DFT results

r2SCAN predicts that CaPt6Al12 (R-3m) has a calculated electronic band gap of 0.00 eV.

HSE06 gives CsCdNpSe3 (Cmcm) a calculated electronic band gap of 1.98 eV.